Simulation summary

r²SCAN gives a (110)-oriented Cu14ZnSi4 surface in I-42d a surface energy of 1.53 J/m^2. r²SCAN predicts that a (20-1)-oriented ScTi(BO3)2 surface in P21/c has a surface energy of 1.19 J/m^2. r²SCAN predicts that a (011)-oriented SrMo5O8 surface in P21/c has a surface energy of 1.11 J/m^2. r²SCAN predicts that the (013) surface of In2HfO5 in Pnma has a surface energy of 0.85 J/m^2. r2SCAN+U gives a (0001)-oriented KCoPt2O6 surface in P-31m (alternative termination, non-spin-polarized) (remark: may be polar) a surface energy of 0.85 J/m^2. r2SCAN+rVV10 gives a (101)-oriented HgZnGeS4 surface in I-4 a surface energy of 0.40 J/m^2. r²SCAN gives a (0001)-oriented Al6MoO12 surface in R-3 a surface energy of 1.24 J/m^2. r²SCAN predicts that a (101)-oriented ScFeRh2 surface in P4/mmm has a surface energy of 2.09 J/m^2. r²SCAN predicts that a (10-11)-oriented Ca2Rh3Sb surface in R-3m has a surface energy of 1.32 J/m^2. r²SCAN predicts that a (101)-oriented Sc5Tl2O2 surface in P4/mmm has a surface energy of 1.20 J/m^2. r²SCAN gives a (104)-oriented TaMo3 surface in P4/nmm a surface energy of 3.05 J/m^2. r2SCAN+rVV10 gives a (10-14)-oriented NaBiSe2 surface in R-3m a surface energy of 0.39 J/m^2.